First-principles data

Formula	Case	Theory	Remark	Defect level (+4/-1) above E_V of a-InGaZn4O7 [eV]
N on O's site near the interface of amorphous HfO2 on amorphous InGaZn4O7	0.7 Å into the amorphous HfO2 from interface 2, at a site bonded to 3 Hf	TASK	one site in one model; the defect moves or rebonds away from this site; not converged with the cell's size; its depth differs with its charge; the same calculation in HSE06 missed its lab check	1.37